First-principles data

## Pd$_{2}$Ge$_{3}$ (Pnma, no. 62)
r2SCAN meta-GGA results
permittivity at 633 nm (ε1): 0.53
permittivity at 633 nm (ε2): 28

## Tl$_{2}$Pd$_{3}$PtS$_{6}$ (P$\bar{3}$m1, no. 164)
r2SCAN meta-GGA results
mean Bader charge (Tl): 0.62 e
mean Bader charge (Pd): 0.32 e
mean Bader charge (Pt): 0.54 e
mean Bader charge (S): -0.46 e

## Zn$_{2}$SnGeAs$_{4}$ (I$\bar{4}$, no. 82)
r2SCAN meta-GGA results
mean Bader charge (Zn): 0.58 e
mean Bader charge (Sn): 0.82 e
mean Bader charge (Ge): 0.53 e
mean Bader charge (As): -0.63 e

## KGe$_{2}$Cl$_{5}$ (I4/mcm, no. 140)
r2SCAN+rVV10 shifted to the HSE06 gap results
refractive index at 589 nm (across c): 2.11
refractive index at 589 nm (along c): 2.03

## SrInTaO$_{5}$ (C2/c, no. 15)
r2SCAN meta-GGA results
electrons per atom (filled shells, O 2p): 5.0
band centre from the valence band top (filled shells, O 2p): -2.01 eV

## BaAsO3 (P1)
r2SCAN meta-GGA results
mean Bader charge (Ba): 1.66 e
mean Bader charge (As): 2.22 e
mean Bader charge (O): -1.29 e

## TiAl3-type Pd$_{3}$In (I4/mmm, no. 139)
r2SCAN meta-GGA results
nearest neighbours (Pd–In): 2.79 Å
nearest neighbours (Pd–Pd): 2.79 Å

## CsAuI2 (C2/m)
r2SCAN+rVV10 results
nearest neighbours (Au–I): 2.57 Å
nearest neighbours (Cs–Au): 3.90 Å